Relaxed structures from a DFT study of Ge on C's site next to Mg on C's site in C (Fd-3m)

They can include metastable forms and reference structures, such as a clean host or a free molecule. Learned potentials proposed many of the starting structures, and made any amorphous part.

A periodic cell (C254GeMg, charge -1, net moment 1 μB), relaxed in r2SCAN:
256
Lattice="-7.1201 7.1201 7.1201 7.1201 -7.1201 7.1201 7.1201 7.1201 -7.1201" pbc="T T T"
C 7.124 7.083 -7.083
C 7.121 5.326 -5.325
C 5.341 7.115 -5.335
C 6.229 4.442 -4.443
C 4.449 6.23 -4.448
C 8.002 6.234 -4.442
C 6.228 8.01 -4.449
C 3.559 3.559 -3.56
C 7.115 3.557 -3.555
C 5.338 5.337 -3.56
C 3.564 7.125 -3.56
C 7.114 7.123 -3.56
C 5.339 8.899 -3.561
C 2.67 2.672 -2.668
C 4.447 4.445 -2.675
C 7.995 4.455 -2.663
C 2.676 6.238 -2.674
C 6.225 6.23 -2.672
C 4.451 8.011 -2.672
C 2.673 9.788 -2.669
C 9.734 2.695 -2.62
C 3.562 1.777 -1.778
C 7.111 1.782 -1.779
C 5.337 3.554 -1.786
C 3.56 5.334 -1.789
C 7.112 5.34 -1.783
C 5.338 7.117 -1.786
C 3.561 8.898 -1.781
C 1.785 10.675 -1.775
C 10.613 1.771 -1.741
C 8.861 3.566 -1.749
C 2.685 0.883 -0.879
C 6.226 0.896 -0.895
C 9.751 0.894 -0.856
C 0.926 2.665 -0.853
C 4.449 2.669 -0.891
C 7.987 2.673 -0.873
C 2.668 4.447 -0.894
C 6.223 4.439 -0.899
C 4.446 6.213 -0.908
C 8.007 6.232 -0.896
C 2.669 8.005 -0.897
C 6.231 8.008 -0.898
C 0.892 9.786 -0.887
C 2.68 11.558 -0.88
C 0.898 13.331 -0.881
C 3.568 -0.004 0.005
C 7.115 0.015 -0.008
C 10.667 -0.001 0.015
C 1.813 1.783 0.034
C 5.337 1.782 -0.001
C 8.877 1.781 0.02
C 3.56 3.557 0.001
C 7.108 3.555 0.004
C 1.775 5.335 -0.004
C 5.339 5.318 -0.022
C 8.894 5.343 0.005
C 3.558 7.093 -0.029
C 7.124 7.114 -0.016
C 1.779 8.896 0
C 0.004 10.675 0.007
C 1.788 12.446 0.009
C 4.436 7.961 0.849
C 2.676 -0.897 0.898
C 6.236 -0.861 0.871
C 9.789 -0.888 0.897
C 0.9 0.883 0.907
C 4.453 0.894 0.892
C 8.001 0.899 0.899
C 11.57 0.89 0.892
C -0.889 2.672 0.891
C 2.686 2.667 0.908
C 6.223 2.67 0.893
C 9.787 2.671 0.893
C 0.885 4.447 0.89
C 4.448 4.444 0.885
C 8.008 4.442 0.889
C -0.896 6.238 0.897
C 2.662 6.217 0.883
C 6.227 6.193 0.853
C 0.882 8.005 0.89
C -0.89 9.788 0.894
C 2.683 9.766 0.905
C 0.899 11.558 0.901
C -0.887 13.326 0.913
C 7.148 -1.714 1.749
C 5.351 7.076 1.719
C 3.512 8.769 1.733
C 3.569 -1.783 1.79
C 10.679 -1.781 1.784
C 1.784 -0.004 1.79
C 5.34 0.014 1.776
C 8.906 0.016 1.784
C 0.001 1.777 1.783
C 3.568 1.783 1.789
C 7.114 1.784 1.786
C 10.683 1.783 1.781
C -1.782 3.559 1.78
C 1.78 3.557 1.782
C 5.337 3.556 1.78
C 8.902 3.557 1.781
C -0.011 5.334 1.781
C 3.555 5.333 1.777
C 7.122 5.321 1.766
C -1.781 7.125 1.785
C 1.749 7.093 1.779
C -0.003 8.898 1.782
C -1.782 10.674 1.787
C 1.791 10.669 1.797
C 6.294 7.94 2.464
C 6.282 -2.567 2.601
C 2.658 -2.659 2.697
C 9.79 -2.667 2.671
C 4.446 -0.869 2.668
C 8.026 -0.86 2.663
C 2.67 0.894 2.674
C 6.229 0.899 2.672
C 9.796 0.898 2.67
C -2.668 2.668 2.669
C 0.888 2.669 2.67
C 4.453 2.669 2.675
C 8.01 2.67 2.672
C -0.896 4.445 2.669
C 2.664 4.444 2.669
C 6.23 4.441 2.666
C 9.799 4.44 2.67
C -2.669 6.23 2.671
C 0.87 6.213 2.668
C 4.445 6.222 2.666
C 8.04 6.196 2.652
C -0.894 8.011 2.672
C 2.627 7.961 2.657
C -2.672 9.788 2.673
C 0.887 9.786 2.676
C 7.126 -3.441 3.524
C 5.328 -1.735 3.549
C 7.168 7.058 3.492
C 1.761 -1.762 3.565
C 8.912 -1.76 3.56
C 3.554 0.014 3.562
C 7.122 0.014 3.559
C 1.778 1.782 3.558
C 5.342 1.784 3.563
C 8.902 1.783 3.561
C -3.555 3.554 3.56
C -0.007 3.554 3.558
C 3.559 3.556 3.558
C 7.121 3.557 3.562
C -1.781 5.337 3.559
C 1.757 5.318 3.561
C 5.331 5.325 3.552
C 8.918 5.32 3.558
C -3.557 7.115 3.562
C -0.008 7.117 3.559
C 3.497 7.076 3.573
C -1.783 8.899 3.56
C 1.766 8.899 3.564
C 3.462 -3.462 3.692
C 6.062 -4.039 4.283
C 8.024 -2.636 4.445
C 6.227 -0.871 4.448
C 0.883 0.896 4.448
C 8.011 0.896 4.45
C -0.892 2.667 4.447
C 2.672 2.67 4.444
C 0.88 4.439 4.444
C -0.893 6.23 4.447
C 2.631 6.193 4.448
C 6.219 6.194 4.441
C -2.67 8.01 4.449
C -0.895 9.787 4.449
C 4.38 -2.567 4.503
C 2.65 -0.861 4.457
C 4.451 0.899 4.45
C 6.232 2.67 4.453
C -2.664 4.442 4.45
C 4.445 4.441 4.451
C 8.016 4.442 4.451
C -4.429 6.205 4.454
C 4.242 7.94 4.515
C 0.88 8.008 4.452
C 8.9 -3.558 5.338
C 5.303 -3.441 5.348
C 7.12 -1.76 5.342
C 1.771 0.015 5.337
C 5.338 0.014 5.344
C 8.9 0.004 5.337
C 0 1.782 5.332
C 3.564 1.784 5.336
C 7.121 1.783 5.343
C -1.777 3.557 5.336
C 1.783 3.555 5.329
C 5.34 3.557 5.343
C -3.547 5.326 5.342
C -0.004 5.34 5.333
C 3.545 5.321 5.343
C 7.123 5.329 5.344
C -5.304 7.083 5.345
C -1.782 7.123 5.335
C 1.762 7.114 5.346
C 3.528 -1.714 5.37
C 5.27 7.058 5.389
C 7.301 -5.453 5.522
C 4.447 -4.443 6.222
C 2.655 -2.656 6.242
C 6.224 -2.636 6.245
C 4.442 -0.86 6.248
C 8.008 -0.882 6.23
C 2.678 0.899 6.222
C 6.229 0.896 6.232
C -2.666 2.666 6.228
C 0.906 2.673 6.208
C 4.451 2.67 6.232
C 2.667 4.442 6.229
C 6.23 4.442 6.237
C -0.884 4.455 6.216
C -2.663 6.234 6.224
C 0.882 6.232 6.228
C 6.263 -6.261 6.299
C 4.43 6.196 6.261
C 5.346 -5.336 7.124
C 3.557 -3.556 7.122
C 7.117 -3.558 7.121
C 5.339 -1.76 7.134
C 3.563 0.016 7.127
C 7.116 0.004 7.121
C -1.778 1.779 7.107
C 1.799 1.781 7.099
C 5.34 1.783 7.124
C -3.545 3.549 7.132
C 0.029 3.566 7.082
C 3.56 3.557 7.123
C 1.784 5.343 7.116
C 5.336 5.32 7.14
C -1.776 5.358 7.103
C 4.45 -2.667 8.012
C 2.675 -0.888 8.01
C 0.923 0.894 7.972
C 4.449 0.898 8.017
C -0.841 2.695 7.956
C 2.672 2.671 8.008
C 4.449 4.44 8.02
C -2.644 4.461 7.999
C 0.901 4.464 7.997
C 0.038 1.771 8.835
C -1.65 3.658 8.804
C 3.563 -1.781 8.901
C 1.794 -0.001 8.889
C 3.56 1.783 8.904
C 1.78 3.564 8.898
C 2.671 0.89 9.792
C 0.881 2.677 9.788
Ge -2.42 2.506 10.041
C 1.782 1.784 10.687
Mg -1.091 1.277 11.37
C 0.957 0.859 11.604
